Q: What does r2SCAN meta-GGA give for Ba2Y3Si2O8F5 (space group Pba2)?
A: The conduction-band density-of-states effective mass is 0.58 m0, the N_c at 300 K is 1.1e+19 cm⁻³, the splitting between the lowest and second-lowest conduction bands is 0.47 eV, the hole effective mass is 7.5 m0, the valence band DOS mass is 11 m0 and the effective density of states in the valence band at 300 K is 9.3e+20 cm⁻³.

Task: estimate the r2SCAN+rVV10 result for RbLaMnS3 (space group Cmcm).
Answer: conduction-band density-of-states effective mass 3.1 m0, N_c at 300 K 1.4e+20 cm⁻³, energy separation to the next conduction band of the same spin 0.16 eV, hole effective mass 3.0 m0, valence band DOS mass 3.1 m0 and effective density of states in the valence band at 300 K 1.4e+20 cm⁻³

Q: What does r2SCAN+U give for La2CoScO6 (space group Fm-3m)?
A: The conduction-band density-of-states effective mass is 1.5 m0, the N_c at 300 K is 4.7e+19 cm⁻³, the splitting between the lowest and second-lowest conduction bands is 0.00 eV, the hole effective mass is 5.0 m0, the valence band DOS mass is 17 m0 and the effective density of states in the valence band at 300 K is 1.7e+21 cm⁻³.

Task: estimate the r2SCAN meta-GGA result for GaPO2S2 (space group C2).
Answer: conduction-band density-of-states effective mass 0.74 m0, N_c at 300 K 1.6e+19 cm⁻³, splitting between the lowest and second-lowest conduction bands 0.92 eV, hole effective mass 1.4 m0, valence band DOS mass 1.4 m0 and effective density of states in the valence band at 300 K 4.1e+19 cm⁻³

Task: estimate the r2SCAN meta-GGA result for Li2AlBS4 (space group I-4).
Answer: conduction-band density-of-states effective mass 0.44 m0, N_c at 300 K 7.4e+18 cm⁻³, splitting between the lowest and second-lowest conduction bands 1.68 eV, hole effective mass 1.1 m0, valence band DOS mass 1.1 m0 and effective density of states in the valence band at 300 K 3e+19 cm⁻³

Q: What does r2SCAN meta-GGA give for LaIrO3 (space group Pnma)?
A: The conduction-band density-of-states effective mass is 5.2 m0, the N_c at 300 K is 3e+20 cm⁻³, the splitting between the lowest and second-lowest conduction bands is 0.00 eV, the hole effective mass is 1.5 m0, the valence band DOS mass is 1.5 m0 and the effective density of states in the valence band at 300 K is 4.6e+19 cm⁻³.

Q: What does r2SCAN+U give for YWO4 (space group Cmmm)?
A: The conduction-band density-of-states effective mass is 3.1 m0, the N_c at 300 K is 1.3e+20 cm⁻³, the energy separation to the next conduction band of the same spin is 0.00 eV, the hole effective mass is 1.4 m0, the valence band DOS mass is 8.3 m0 and the effective density of states in the valence band at 300 K is 5.9e+20 cm⁻³.

Q: What does r2SCAN meta-GGA give for Gd2UN4 (space group Pbam)?
A: The conduction-band density-of-states effective mass is 5.8 m0, the N_c at 300 K is 3.5e+20 cm⁻³, the energy separation to the next conduction band of the same spin is 0.00 eV, the hole effective mass is 1.4 m0, the valence band DOS mass is 1.4 m0 and the effective density of states in the valence band at 300 K is 4.1e+19 cm⁻³.

Q: What does r2SCAN+rVV10 give for dithallium oxide (space group R-3m)?
A: The conduction-band density-of-states effective mass is 0.81 m0, the N_c at 300 K is 1.8e+19 cm⁻³, the splitting between the lowest and second-lowest conduction bands is 0.18 eV, the hole effective mass is 0.39 m0, the valence band DOS mass is 3.8 m0 and the effective density of states in the valence band at 300 K is 1.8e+20 cm⁻³.

Q: What does r2SCAN+U give for KCeIn2Br6 (space group R3)?
A: The conduction-band density-of-states effective mass is 33 m0, the N_c at 300 K is 4.8e+21 cm⁻³, the energy separation to the next conduction band of the same spin is 0.00 eV, the energy distance to the bottom of the conduction band of opposite spin is 0.85 eV, the valence band DOS mass is 20 m0 and the effective density of states in the valence band at 300 K is 2.2e+21 cm⁻³.

Q: What does r2SCAN+rVV10 give for C20H28Cl2CoN8O12 (space group P-1)?
A: The conduction-band density-of-states effective mass is 10 m0, the N_c at 300 K is 8e+20 cm⁻³, the energy separation to the next conduction band of the same spin is 0.60 eV, the energy distance to the bottom of the conduction band of opposite spin is 0.60 eV, the valence band DOS mass is 17 m0 and the effective density of states in the valence band at 300 K is 1.8e+21 cm⁻³.

Q: What does r2SCAN+U give for Rb7Fe2O8 (space group P21/c)?
A: The conduction-band density-of-states effective mass is 6.2 m0, the N_c at 300 K is 3.8e+20 cm⁻³, the energy separation to the next conduction band of the same spin is 0.00 eV, the energy distance to the bottom of the conduction band of opposite spin is 1.42 eV, the hole effective mass is 21 m0 and the valence band DOS mass is 8.7 m0.

Task: estimate the r2SCAN+U result for Ti3NbO8 (space group C2/m).
Answer: conduction-band density-of-states effective mass 2.3 m0, N_c at 300 K 8.6e+19 cm⁻³, energy separation to the next conduction band of the same spin 0.00 eV, hole effective mass 10 m0, valence band DOS mass 12 m0 and effective density of states in the valence band at 300 K 1e+21 cm⁻³

Task: estimate the r2SCAN+rVV10 result for BaYAuTe2S (space group Cmcm).
Answer: conduction-band density-of-states effective mass 0.62 m0, N_c at 300 K 1.2e+19 cm⁻³, splitting between the lowest and second-lowest conduction bands 0.26 eV, hole effective mass 0.40 m0, valence band DOS mass 0.50 m0 and effective density of states in the valence band at 300 K 8.8e+18 cm⁻³

Q: What does r2SCAN+U+rVV10 give for Cs2WCl2F4 (space group C2/m)?
A: The conduction-band density-of-states effective mass is 16 m0, the N_c at 300 K is 1.5e+21 cm⁻³, the energy separation to the next conduction band of the same spin is 0.95 eV, the hole effective mass is 18 m0, the valence band DOS mass is 13 m0 and the effective density of states in the valence band at 300 K is 1.1e+21 cm⁻³.

Q: What does r2SCAN+rVV10 give for KSrI2Br (space group Cmcm)?
A: The conduction-band density-of-states effective mass is 0.70 m0, the N_c at 300 K is 1.5e+19 cm⁻³, the splitting between the lowest and second-lowest conduction bands is 0.17 eV, the hole effective mass is 1.9 m0, the valence band DOS mass is 1.7 m0 and the effective density of states in the valence band at 300 K is 5.5e+19 cm⁻³.